CrFeRh [I4mm] / DFT-r2SCAN / average partial charge on chromium by Bader partitioning: 0.70 e / average partial charge on iron by Bader partitioning: 0.21 e / average partial charge on rhodium by Bader partitioning: -0.91 e
CaMnTi8(PO4)12 [R-3, no. 148] / r2SCAN+U / saturation magnetisation μ_0M_s: 0.065 T